We ran optB88-vdW on BrSSb2ScSe3 [Cm, No. 8] (remark: doubtful: it includes the strain energy of another functional's geometry) and found that its excess enthalpy over a mechanical mixture of C2/m ScSb2S4Br and C2/m ScSb2Se4Br is -6.707 meV per atom.